MgO [Fm-3m], B on Mg's site, charge +1 / r²SCAN (remark: such values missed their lab check, which had only other elements; the frozen core may make Mg's shifts 10 to 20% too large) / Mg 2p binding-energy shift from the defect-free crystal in the initial-state approximation (average of 3 atoms 2.4 Å from the defect center) 0.79 eV / Mg 2p binding-energy shift from the defect-free crystal in the initial-state approximation (average of 5 atoms 3.1 Å from the defect center) 0.42 eV / Mg 2p binding-energy shift from the defect-free crystal in the initial-state approximation (average of 2 atoms 3.9 Å from the defect center) 0.72 eV